amorphous In-Ga-Zn oxide (In:Ga:Zn = 10:1:1), O atom (neighbours Ga at 1.86 Å (which has 4 O), In at 2.05 Å (5 O), In at 2.28 Å (6 O), In at 2.57 Å (6 O); 2.08 Å from the defect) at an O vacancy (charge +2; the missing O was bonded to 2 In and 1 Ga; nearest metals In at 2.0 Å, In at 2.2 Å, Ga at 2.3 Å, In at 3.6 Å and Zn at 3.8 Å), 1 eV broadening, energy scale calibrated to ZnO's measured peak by r2SCAN with half a core hole (remark: such values missed their lab check; a learned potential made the glass; includes a lasting rearrangement of the glass) => E$_{onset}$ (O K-edge, σ = 0.25 Mb) 531.12 eV, normalized first moment of the O K-edge XAS spectrum over 528–548 eV 538.69 eV, oxygen K-edge absorption peak energy (1st of 3 peaks) 535.0 eV, O K-edge photoabsorption peak location (no. 2 of 3) 538.7 eV, position of the 3rd of 3 oxygen K-edge X-ray absorption peaks 545.0 eV
Si–O bond cleavage in Si(OH)$_3$-OSi(OH)$_3$ (a cluster model of SiO$_2$) by OH⁻ in aqueous solution, 1 M etchant, 2 more waters treated explicitly, associative channel by r2SCAN-D4/SMD//B3LYP-D4 (remark: this method missed its lab check) => ΔG‡(25 °C, largest rise from reactants or any earlier minimum) 47.2 kJ mol⁻¹, lg(k/s⁻¹) per bond from Eyring theory at 25 °C and c(etchant) = 1 mol/L 4.5
clean Cu$_2$O(111) surface, ordered monolayer of the alcohol C10H5F17O (R-OH → RO* + H*, R = 1H,1H,2H,2H-perfluorodecyl, H* on a surface anion), coverage 2.15 molecules nm⁻², 2 per surface cell by rev-vdW-DF2 (remark: a non-stoichiometric surface may be more stable; protons moved, so the layer isn't quite the equation's product; includes a rearrangement of the surface) => n(gauche) for the tail bonds 0 per cell, mean number of adsorbate–substrate bonds 1 per molecule, mean bond length between adsorbate O and surface Cu 1.94 Å
two-atom system of uncharged Li and F in free space, lowest state found, E$_{int}$/V$_{nn}$, with V$_{nn}$ the nuclear repulsion energy by scalar-relativistic r2SCAN (remark: not checked against measurements) => screening function φ(0.25 Å) 0.279, screening function φ(0.3 Å) 0.220, screening function φ(0.35 Å) 0.177, screening function φ(0.4 Å) 0.145, screening function φ(0.45 Å) 0.122, screening function φ(0.5 Å) 0.105
diamond cubic Si (space group Fd$\bar{3}$m, cubic), sodium at an interstitial site, defects of charge +1 at 1 × 10²⁰ cm⁻³, no scattering by free electrons or holes by PBEsol (partly with r2SCAN force constants) + T-matrix and Boltzmann transport (remark: the same calculation in r2SCAN missed its lab check on dopants that give free carriers) => k$_L$ (T = 200 K) 154 W/m-K, k$_L$ (T = 400 K) 69.3 W/m-K, k$_L$ (T = 600 K) 45.4 W/m-K
TaB$_2$ (space group P6/mmm, hexagonal), H at a vacancy trap on the Ta sublattice, hydrogen with 1 B in its first coordination shell by PBEsol on rescaled r2SCAN geometries (remark: not checked against measurements; the real crystal is probably full of vacancies, unlike this ideal one) => interstitial H–vacancy binding energy without zero-point correction (positive = attractive) 1.15 eV, energy released when the vacancy captures an interstitial H atom (positive if exothermic, with r²SCAN zero-point correction) 1.17 eV
gaseous Mo(iPrCp)H, name: hydrido(isopropylcyclopentadienyl)molybdenum by binary-encounter-Bethe (BEB) theory on Hartree-Fock orbitals with an ωB97M-V threshold (remark: not checked against measurements; Hartree-Fock's electronic state may differ from DFT's; a ground state's spin is unsure) => ⟨σ$_{ion}$ v⟩ for Maxwellian electrons at kT_e = 2 eV 1.3e-15 m³/s, ⟨σ$_{ion}$ v⟩ for Maxwellian electrons at kT_e = 3 eV 7.7e-15 m³/s, ⟨σ$_{ion}$ v⟩ for Maxwellian electrons at kT_e = 5 eV 4e-14 m³/s, ⟨σ$_{ion}$ v⟩ for Maxwellian electrons at kT_e = 10 eV 1.8e-13 m³/s
AlCl3/TiC(100) adsorption system with a bare substrate, coverage 0.82 per nm², intact by vdW-DF2 (remark: the same calculation in r2SCAN+rVV10 missed its lab check) => adsorption energy relative to ½ Al$_2$Cl$_6$ -1.37 eV
gaseous NbOBr2, name: dibromooxoniobium by ωB97X-D3(BJ) => Nb Hirshfeld charge 0.73 e, O Hirshfeld charge -0.36 e, Hirshfeld partial charge on each bromine atom -0.18 e, net Hirshfeld spin population at the Nb site 0.98, net Hirshfeld spin population at the O site -0.01, Hirshfeld atomic spin population of each Br 0.02
alpha-GeSe (space group Pnma, orthorhombic), tantalum-for-germanium substitution, chemical potentials referenced to the elemental phases by DFT-HSE06 (remark: a hybrid suits this metal reservoir poorly; not checked against measurements) => defect formation energy of the -1 charge state for E$_F$ at the valence band edge 1.97 eV, defect formation energy of the -2 charge state for E$_F$ at the valence band edge 3.31 eV
two-atom system of uncharged Ca and Fe in free space, lowest-energy state found, with respect to the isolated atoms by scalar-relativistic LDA (remark: not checked against measurements) => interatomic potential at 1.8 Å -1.207 eV, interatomic potential at 2 Å -1.628 eV, interatomic potential at 2.2 Å -1.653 eV
gaseous IrF2(NH2), name: amidodifluoroiridium by PBE0-D3(BJ)//ωB97X-D3(BJ) => S–T gap E$_{triplet}$ − E$_{singlet}$ (without ZPVE) 0.15 eV
low-density amorphous SiO$_2$ network, one Ar atom, in the ring of 9 Si and 9 O forming one cell's limiting constriction, whose centre lies 2.61 Å from the nearest atom of the undistorted network, shortest contact 2.83 Å for Ar···O by PBE0-D3(BJ) on r2SCAN+rVV10 geometries (remark: not checked against measurements; the glass is a bond-switching model) => E$_a$ for permeation (highest transition state on the easiest route through the glass vs. the free gas) 0.10 eV, overall diffusion barrier along the optimal minimum-energy path (MEP) through the glass, referenced to the lowest-energy site 0.32 eV
gas-phase ligand exchange Ru(dmpd)2 + AlH3 → RuH(dmpd) + AlH2(dmpd), dmpd: 2,4-dimethylpentadienyl by transition-state theory with Eckart tunneling on PW6B95-D3(BJ)//ωB97X-D3(BJ) (remark: not checked against measurements; in ωB97M-V at 300 °C it's limited by the products' separation, so only an upper bound; one step's saddle wasn't found in DFT) => log10 of the high-pressure-limit rate constant (cm³ molecule⁻¹ s⁻¹) at 100 °C -29.4, log10 of the high-pressure-limit rate constant (cm³ molecule⁻¹ s⁻¹) at 200 °C -24.4, log10 of the high-pressure-limit rate constant (cm³ molecule⁻¹ s⁻¹) at 300 °C -21.1, log10 of the high-pressure-limit rate constant (cm³ molecule⁻¹ s⁻¹) at 400 °C -18.7
initially bare AlN(10-10), after adsorbing 13.0 F per nm², reaction HF(g) → F(surface) + 1/2 H2(g), 0.93 nm² cell by r2SCAN+rVV10 (remark: not checked against measurements; a rebuilt layer, which a real surface needn't reach; not fully relaxed) => average reaction energy from zero to this coverage -1.27 eV
K interstitial in amorphous SiBCN with an H content of 8%, midgap Fermi level by HSE06 on r2SCAN geometries (remark: not checked against measurements; the glass is a bond-switching model; the guest binds to a flaw of the glass in some cells) => thermodynamically stable charge state 1 e
an interstitial O2 molecule in amorphous In-Ga oxide (In:Ga = 1:5), at a site beside a void where it rests at charge 0 as a triplet O2 molecule, with O bonded to no metal, and O bonded to no metal by HISS (remark: a learned potential made the glass; not checked against measurements, and a related check on crystals missed; one site in one model) => (0/-) level's depth below the conduction band minimum 1.47 eV
4H-SiC, silicon interstitial, 4H polytype, charge 0, on the Si site with 4 C at 1.89 to 1.90 Å, atom: Si with 4 C at 1.88 to 1.95 Å and 1 Si at 2.40 Å, bonded to the defect's own Si by HSE06 ΔSCF on r2SCAN geometries (remark: such values missed their lab check; the frozen core may make Si's shifts 10 to 20% too large) => Si 2p XPS chemical shift vs. the equivalent site in the defect-free crystal 0.10 eV, Si 2p binding energy minus its site-averaged value in the defect-free lattice 0.08 eV
β-Ga2O3 (C2/m) with Sn on 2.5% of the Ga sites (9.5×10²⁰ cm⁻³), periodic array of neutral dopants, site beside 6 O, at the undoped r2SCAN lattice, no spin-orbit coupling by TASK on r2SCAN geometries (remark: the same calculation in HSE06 missed its lab check) => Fermi level with the valence band maximum set to zero 4.914 eV, shift of the absorption edge to higher energy 0.867 eV, electron optical mass 0.443 m₀, bare plasma frequency ω$_p$ 1.72 eV
β-Si3N4 (space group P63/m), Rh on Si's site, net spin 3 μB at charge -2 and 2 μB at charge -3, in a metastable form at charge -3 by HISS (remark: one charge is never the lowest (negative U); this method missed its lab check) => (2-/3-) level relative to the valence band maximum 5.59 eV, (2-/3-) level's depth below the conduction band minimum 1.04 eV
oxidative attack of HO$_2$⁻ on the Ge–H bond of the germanium model cluster GeH$_2$(GeH$_3$)-H in water, extra explicit H2O: 3, etchant: 1 mol/L, mechanism: one-step oxidation by ωB97M-V/SMD//B3LYP-D4 (remark: this method missed its lab check; B3LYP-D4 and ωB97M-V disagree, so the saddle may be misplaced; probably too high, as this functional overestimates saddles with a long O-O bond; ωB97M-V's barriers for Ge and SiGe are far above those from measured etch rates) => gas-phase electronic component of the free-energy barrier at 25 °C 95.5 kJ mol⁻¹, continuum solvation component of the Gibbs free energy barrier at 25 °C 2.2 kJ mol⁻¹, ZPE contribution to ΔG‡ at 25 °C -3.7 kJ mol⁻¹, ΔH‡_thermal (25 °C, excl. ZPE) 2.0 kJ mol⁻¹, entropic contribution (−TΔS‡) to the Gibbs free energy of activation at 25 °C 43.9 kJ mol⁻¹
reaction of PtCl2(CO)2 with N2H4 to form Pt(NH2NH)Cl(CO)2 and HCl in the gas phase by PBE0-D3(BJ)//ωB97X-D3(BJ) (remark: the same calculation in ωB97M-V missed its lab check on transition metals' reaction enthalpies) => H(products) − H(reactants) at 298 K 53.9 kJ mol⁻¹
reaction Mo(PhEt)* + O* → Mo* + cyclo[C(CH2CH3)CHCH(O)CHCHCH]* on Mo(111), PhEt: ethylbenzene by harmonic transition-state theory on RPBE//rev-vdW-DF2 (remark: the saddle is only one stage's, and another may be higher; DFT didn't follow the whole path; an earlier saddle may be higher) => log10 of the forward reaction rate per site in s⁻¹ at unit coverages and 200 °C -16.0, log10 of the forward reaction rate per site in s⁻¹ at unit coverages and 300 °C -11.0, log10 of the forward reaction rate per site in s⁻¹ at unit coverages and 400 °C -7.5, log10 of the site-normalized backward rate constant in s⁻¹ at unit coverages, 300 °C 7.2
5-fold site of α-AlF$_3$(01$\bar{1}$2), reaction Al* + 3 F* + pyridine(g) → Al vacancy + AlF3(py)(g) (py = pyridine) at a top Al atom (originally bonded to 5 F), 1.92 nm² slab cell by RPBE//r2SCAN+rVV10 (remark: not checked against measurements) => energy of the overall reaction per atom removed 1.70 eV
amorphous InGaZnO$_4$ with a low mass density of 5.53 g cm⁻³, 24 Ga atoms, pristine structure from quench run 1 by DFT-r2SCAN (remark: such values missed their lab check; a learned potential made the glass) => average absolute nuclear quadrupole coupling constant C_Q of ⁷¹Ga across all sites 15.5 MHz, mean absolute value of C_Q (eQV_zz/h) for ⁷¹Ga in the 20 GaO4 units 15.2 MHz, mean absolute value of C_Q (eQV_zz/h) for ⁷¹Ga in the 4 GaO5 units 17.0 MHz
clean Ir(111), surface Ir atom (bonded to 9 Ir, and to O of the adsorbate; 0.1 Å above the adsorbate-free surface's top heavy atom) beside intact adsorbed HCOOH, adsorbed at a surface density of 0.98 × 10¹⁴ per cm² by r2SCAN ΔSCF on r2SCAN+rVV10 geometries => Ir 4f7/2 core-level binding energy (CLBE, Fermi-level reference, aligned to one measured peak) 60.68 eV, Ir 4f7/2 core-level shift with respect to the substrate line -0.13 eV, Ir 4f7/2 core-level shift excluding final-state screening, relative to the same line of the substrate -0.16 eV, relaxation contribution to the Ir 4f7/2 chemical shift with respect to the substrate peak 0.03 eV
bare NiSi(010), in the setting Pnma, whose b is the shortest axis, etch step HF(g) → F (on 1 Si) + H (on 1 Si) (HF breaking its H-F bond), 1.13 nm² cell by rev-vdW-DF2//r2SCAN+rVV10 (remark: not checked against measurements; the surface is metastable, as it has a lower form) => adsorption energy before reaction (negative if bound) -0.24 eV, product energy with respect to the separated reactants -2.20 eV
two-atom system of uncharged Au and Pb in free space, energies in the center-of-mass system, classical scattering by the repulsive branch of the lowest state identified by scalar-relativistic ωB97M-V (remark: not checked against measurements) => momentum-transport cross section for collisions at 100 eV 6.23 Å², momentum-transport cross section for collisions at 300 eV 4.16 Å², momentum-transport cross section for collisions at 1000 eV 2.45 Å², momentum-transport cross section for collisions at 3000 eV 1.41 Å²
Pca2_1 HfO$_2$ (011) slab in vacuum (8 cation layers), polarization along c, 2 F⁻ adsorbed on the positive surface and 2 O replaced by F on the negative surface per 37 Å² cell by r2SCAN+rVV10 (remark: not checked against measurements; it may have no barrier to the lower form; only metastable) => bulk-referenced out-of-plane strain between cation planes 1 and 2 (labeled from the face with positive bound polarization charge) -15.5 %, bulk-referenced out-of-plane strain between cation planes 2 and 3 (labeled from the face with positive bound polarization charge) 3.7 %, bulk-referenced out-of-plane strain between cation planes 3 and 4 (labeled from the face with positive bound polarization charge) -5.1 %, bulk-referenced out-of-plane strain between cation planes 4 and 5 (labeled from the face with positive bound polarization charge) -3.7 %, bulk-referenced out-of-plane strain between cation planes 5 and 6 (labeled from the face with positive bound polarization charge) -3.9 %, bulk-referenced out-of-plane strain between cation planes 6 and 7 (labeled from the face with positive bound polarization charge) 1.6 %
NH$_3$ on fluorinated m-ZrO$_2$($\bar{1}$11), surface F density 18.0 × 10¹⁴ cm⁻², molecularly adsorbed at 0.75 per nm² by RPBE-D3//r2SCAN+rVV10 (remark: not checked against measurements; the surface is metastable, as it has a lower form; a bond of the surface opens) => ΔE$_{ads}$ (negative means binding) -1.07 eV
amorphous Al$_2$O$_3$ with a surface OH density of 7.2 nm⁻², surface Al atom (bonded to 5 O, and to N of the adsorbate; 2.0 Å below the adsorbate-free surface's top heavy atom) beside intact adsorbed N2H4, adsorbed at a surface density of 0.90 × 10¹⁴ per cm² by r2SCAN on r2SCAN+rVV10 geometries (remark: one small patch, and a learned potential made the glass; the surface is metastable, as it has a lower form) => Bader atomic charge q(Al) in the electronic ground state 2.51 e, net Bader charge of the core-ionized aluminum atom, core-hole charge included 2.94 e
freestanding Hf$_{0.5}$Zr$_{0.5}$O$_2$ membrane with (111) faces and 2 cation layers, derived from the monoclinic P21/c polymorph, Hf planes alternating with Zr planes, H$_2$O coverage: 4 per 49 Å² cell on each face by r2SCAN+rVV10 (remark: not checked against measurements; sensitive to the arrangement of H) => mean bond distance from O to its 3 nearest-neighbor cations at the surface where the vacuum level is lower 2.11 Å, mean Bader charge on O atoms coordinated by 3 cations on the lower-vacuum-level face -1.31 e, mean bond distance from O to its 4 nearest-neighbor cations at the surface where the vacuum level is lower 2.18 Å, mean Bader charge on O atoms coordinated by 4 cations on the lower-vacuum-level face -1.35 e, average bond length of 1-fold cation-coordinated OH at the termination with the lower vacuum level 2.14 Å, avg. Bader charge of 1-fold cation-coordinated OH on the slab face with lower E$_{vac}$ -0.70 e